trigonal O8Si3Zr (space group P3, no. 143) (ε_[0001] = +0.8%, uniaxial) was studied in PET-OMAD-S (machine-learned potential), where its strain-induced change in total energy equals 0.470 meV atom⁻¹ and its σ (uniaxial, tension positive) equals 1.030 GPa. Within TPSS, tetragonal TaTi (space group P4/mmm, no. 123) is found to have a calculated energy band gap of 0.00 eV.